Al2 Ga2 Lu1 N5 [R3m] by r2SCAN (remark: without LO-TO splitting) → highest Γ-point phonon frequency 793 cm^-1
Al1 Pt5 Sn1 [P4/mmm] by HSE06 (remark: without LO-TO splitting) → highest Γ-point phonon frequency 226 cm^-1
Hf1 N1 Pt1 Zr1 [P-6m2] by MACE-MPA-0 (machine-learned potential) (remark: without LO-TO splitting) → highest Γ-point phonon frequency 315 cm^-1
Al1 Ca1 Li1 [P-62m] by PET-OMat-S (machine-learned potential) (remark: doubtful: it relaxed to a cell whose proportions differ from the given one's by over 8%; without LO-TO splitting) → highest Γ-point phonon frequency 279 cm^-1
Ge2 Se1 [Cmcm], P = 2 GPa by r2SCAN+rVV10 (remark: without LO-TO splitting) → highest Γ-point phonon frequency 315 cm^-1
C2 Cr1 N4 Nb4 V1 [Cm], +3% biaxial (100) strain at constant perpendicular cell length by r2SCAN (remark: without LO-TO splitting) → highest Γ-point phonon frequency 599 cm^-1
cubic tetranickel nitride, biaxially strained by -1.6% in the (001) plane by PET-OMat-S (machine-learned potential) (remark: without LO-TO splitting) → highest Γ-point phonon frequency 626 cm^-1
dihafnium silicide [I4/mcm] by HSE12s (remark: without LO-TO splitting) → highest Γ-point phonon frequency 349 cm^-1
Mg1 Rh5 [R32] by HISS (remark: without LO-TO splitting) → highest Γ-point phonon frequency 331 cm^-1
Co2 Ru1 W1 [P4/mmm] by PBEsol (remark: without LO-TO splitting) → highest Γ-point phonon frequency 254 cm^-1
MgGa2TiO6 [R3], on the lattice of MgAl2TiO6 by MACE-MPA-0 (machine-learned potential) (remark: without LO-TO splitting) → highest Γ-point phonon frequency 740 cm^-1
Al1 Ni2 [Cmc21], P = 2.5 GPa by PBEsol (remark: without LO-TO splitting) → highest Γ-point phonon frequency 380 cm^-1
Ag1 Bi1 S1 Se1 [P3m1] by r2SCAN (remark: without LO-TO splitting) → highest Γ-point phonon frequency 287 cm^-1
ordered Ba0.25Ca0.75Ge2 [R32] by PBEsol (remark: without LO-TO splitting) → highest Γ-point phonon frequency 250 cm^-1
Rb4SSe [P4/mmm], -1% biaxial strain in the (001) plane by HSE06 (remark: without LO-TO splitting) → highest Γ-point phonon frequency 160 cm^-1
Cs1 H1 K1 Sb1 [P3m1] by HSE06 (remark: without LO-TO splitting) → highest Γ-point phonon frequency 1723 cm^-1
As1 Bi1 Ca1 O6 [P312], biaxially strained by -1% in the (11-20) plane by PBEsol (remark: without LO-TO splitting) → highest Γ-point phonon frequency 646 cm^-1
Pb4CdSTe4 [R-3m], +3% uniaxial strain along [1-100], other dimensions held by MACE-MPA-0 (machine-learned potential) (remark: without LO-TO splitting) → highest Γ-point phonon frequency 205 cm^-1
Co1 Mn2 Zn1 [P4mm], biaxially strained by +1.5% in the (100) plane by PBEsol (remark: doubtful; without LO-TO splitting) → highest Γ-point phonon frequency 268 cm^-1
Ca1 Lu1 Zn4 [F-43m] by PBEsol (remark: without LO-TO splitting) → highest Γ-point phonon frequency 214 cm^-1
germanium [P43212], shear strain of +3.38% between the [110] and [001] directions by PBEsol (remark: without LO-TO splitting) → highest Γ-point phonon frequency 283 cm^-1 [expt.: unstrained Ge (diamond, Fd-3m): highest zone-centre phonon = 300.7 cm⁻¹ (single crystal, 298 K, Raman scattering)]
N1 Y2 [R-3m] by PET-OMat-S (machine-learned potential) (remark: without LO-TO splitting) → highest Γ-point phonon frequency 371 cm^-1
C1 Si6 Sn3 [Imm2], P = 2 GPa by PBEsol (remark: without LO-TO splitting) → highest Γ-point phonon frequency 502 cm^-1
As1 Cd1 P1 Pb1 [I212121] by PBEsol (remark: without LO-TO splitting) → highest Γ-point phonon frequency 286 cm^-1